Simulation summary

| crystal | symmetry | case | theory | remark | result |
|---|---|---|---|---|---|
| La2RhAl4Ge2 | I4/mmm | - | r²SCAN | - | cell volume per atom 20.9 Å³ per atom |
| LaBi2O4Cl | P4/mmm | -0.5% biaxial strain in the (001) plane | PBEsol+D3(BJ)-ATM | - | cell volume per atom 16.8 Å³ per atom |
| YSiTe3 | P-31m | - | HSE06+D3 | - | calculated band gap Eg 1.53 eV |
| Li4OBr2 | I4/mmm, #139 | +2% (110) biaxial strain, out-of-plane dimension fixed | HSE06 | doubtful | hole effective mass (harmonic mean over directions) 2.193 mₑ |
| PdCo3SiGe3 | Cm | - | HISS | - | cell volume per atom 13.0 Å³ per atom |
| Co3Pd | Imm2, #44 | - | WC | doubtful: it includes the strain energy of another functional's geometry | formation energy per atom 0.09 eV per atom |
| Cr2GaC MAX phase | - | uniaxial strain ∥ [0001]: +2% | GGA-PBEsol | - | density of electronic states g(E) within roughly 0.2 eV on either side of the Fermi level 0.813 states/eV per atom; strain energy 3.672 meV/atom; uniaxial stress (tension positive) 5.562 GPa |
| PbGeIn2F10 | C2 | - | LDA | - | electron effective mass m* 0.61 mₑ |
| Hf2ZrTiO8 | C2/m | +1.5% biaxial strain in the (001) plane, other dimensions held | HSE06 | - | electron effective mass m* 1.12 mₑ |
| K2TeO2F4 | I4/m, #87 | - | SevenNet-l3i5 (machine-learned potential) | - | minimum optical phonon frequency ω_min at the Γ point (imaginary modes negative) 62.76 1/cm |
| In2Al4As5Sb | P3m1, #156 | ε_biax = +0.5% in the (0001) plane | HSE06 | - | a 4.180 Å; cell length c 20.52 Å; theoretical density 4.459 g/cc; average nearest-neighbour interatomic distance 2.514 Å; shortest center-to-vertex distance in the As coordination polyhedron 2.459 Å; distance from As to its farthest first-shell neighbor 2.648 Å |
| BaB2F8 | P-3m1, #164 | - | r2SCAN+rVV10 | - | formation energy per atom -3.46 eV per atom |
| Na2ThAs2 | P-3m1 | - | MACE-MPA-0 (machine-learned potential) | - | formation energy per atom -0.82 eV per atom |
| Sn3In2Se6 | P-31m, #162 | - | GGA-PBEsol | - | density of electronic states g(E) within roughly 0.4 eV on either side of the Fermi level 0.222 states/eV per atom |
| Ba2MgCd4Al3 | P-4m2 | - | MACE-MPA-0 (machine-learned potential) | - | G_Hill 19.21 GPa; E_Hill 48.33 GPa; C11 58.15 GPa; C12 13.44 GPa; C13 27.23 GPa; C33 47.14 GPa |
| Sr4CaS5 | I4/mmm | - | WC | - | incompressibility 56 GPa |
| La4Tl3 | R-3 | - | HSE06 | - | cell volume per atom 32.3 Å³ per atom |
| TlCu3Se2 | C2/m, #12 | ε_biax = -1.5% in the (001) plane | vdW-DF-cx | - | calculated smallest direct gap 0.332 eV |
| C12H10Cl2ZnN2O4 | P-1 | +3% uniaxial strain along [100], other dimensions held | r2SCAN+D3(BJ) | doubtful: the cell isn't fully relaxed | calculated smallest direct gap 2.976 eV |
| Ti3IrCu2Al3 | P-62m, #189 | under 12 GPa | r²SCAN | - | cell volume per atom 14.1 Å³ per atom |
| PtPdNi3 | Imm2, #44 | - | MACE-MPA-0 (machine-learned potential) | - | minimum optical phonon frequency ω_min at the Γ point (imaginary modes negative) 93.53 1/cm |
| V3CP | Cmcm | -1% biaxial strain in the (001) plane | EV93 | - | density of electronic states g(E) within roughly 0.2 eV on either side of the Fermi level 0.735 states/eV per atom |
| NaBeBi | P4/nmm | - | SevenNet-0 (machine-learned potential) | - | incompressibility 20 GPa |
| PNbO4 | C2/c, #15 | - | HSE06 | - | calculated smallest direct gap 3.542 eV; median of the energy distribution of optical transitions 7.884 eV |